vapor-phase ligand metathesis of WOCl<sub>4</sub> with Al(CH<sub>3</sub>)<sub>3</sub> giving WO(CH<sub>3</sub>)Cl<sub>3</sub> and Al(CH<sub>3</sub>)<sub>2</sub>Cl
functional: ωB97X-D3(BJ)
W-C bond length in the first product (bond formed by the reaction): 2.14 Å
Mayer bond order of the first product's new tungsten–carbon bond: 1.02
Hirshfeld partial charge on the W atom of the first product: 0.69 e
new Al–Cl bond length in the second product: 2.11 Å
Mayer bond order (MBO) of the newly formed Al–Cl bond in the second product: 1.14
charge on the aluminum centre in the second product by Hirshfeld partitioning: 0.58 e

AlAs, Na on the Al site
functional: DD-RSH-CAM
emission FWHM at 300 K for electron capture in charge state -1: 0.30 eV

Ga<sub>2</sub>O<sub>3</sub> (amorphous), Ga atom (bonded to 5 O; 3.31 Å from the defect) at interstitial H (charge +1; as a hydroxyl; nearest metals Ga at 2.4 Å, Ga at 2.5 Å, Ga at 3.0 Å, Ga at 3.3 Å and Ga at 3.4 Å)
functional: LAK on r²SCAN geometries
remark: such values missed their lab check; a learned potential made the glass
⁷¹Ga quadrupole coupling constant (C_Q): 17.5 MHz

cubic BAs (F-43m), interstitial F, charge -1, no free-carrier scattering, 1e20 defects/cm³
functional: PBEsol (partly with r²SCAN force constants) + T-matrix and Boltzmann transport
remark: the same calculation in r2SCAN missed its lab check on dopants that give free carriers
κ<sub>ph</sub> at 300 K for a 20 nm phonon-boundary scattering length: 21.2 W/(m·K)
κ<sub>ph</sub> at 300 K for a 100 nm phonon-boundary scattering length: 68.7 W/(m·K)
κ<sub>ph</sub> at 300 K for a 1000 nm phonon-boundary scattering length: 169 W/(m·K)